Calculated properties

Ga at the Σ3 (111)[1-10] symmetric tilt grain boundary of bcc Mo, solute coverage of one atom per 0.69 nm² by DFT-r2SCAN (remark: not checked against measurements) -> surface segregation energy from a substitutional site in bulk Mo, solute at its most stable site on either fracture surface (negative if bound) -1.38 eV
sulfur segregated at the Mo(110)∥N-terminated wz-AlN(000-1) coincidence interface, area per solute 0.84 nm², supercell with 6:5 surface cells, rotation angle 19.5°, in-plane strains in AlN of 1.4% and -0.6% by DFT-r2SCAN (remark: not checked against measurements; an idealized interface, with no sites tried inside the AlN; includes a transfer of charge that parted faces wouldn't have) -> surface segregation energy, substitutional solute in bulk Mo to the AlN fracture surface, negative if bound -2.78 eV
interfacial Ar at coincident Mo(001)/TiN(001), area per solute 0.79 nm², supercell with 8:9 surface cells, rotation angle 45°, in-plane strains in TiN of -0.7% and -0.7% by DFT-r2SCAN (remark: not checked against measurements; an idealized interface, with no sites tried inside the TiN; a lower, rearranged form isn't counted) -> surface segregation energy, substitutional solute in bulk Mo to the TiN fracture surface, negative if bound -8.58 eV
In at the coincidence boundary between Mo (110) and Ru (0001), solute coverage 1 atom per 1.05 nm², 15:16 coincidence cell, 24.7° rotation, Ru strained 3% and 0.9% by DFT-r2SCAN (remark: not checked against measurements; an idealized interface, with no sites tried inside the Ru) -> ΔE_seg (free surface) for a solute moving from a bulk Mo substitutional site onto the Mo fracture surface, negative if bound -2.20 eV
Ti at the coincidence interface of Mo(110) with Ti(0001), one solute atom per 1.05 nm², matched at 15:14 surface cells, rotated by 0.4°, Ti strained by 1.4% and -0.6% by DFT-r2SCAN (remark: not checked against measurements; an idealized interface, with no sites tried inside the Ti; the partner has distorted; a lower, rearranged form isn't counted; the host has moments that may be an artifact) -> surface segregation energy of the solute at the Ti fracture surface relative to a substitutional site in bulk Mo (negative = favorable) 1.54 eV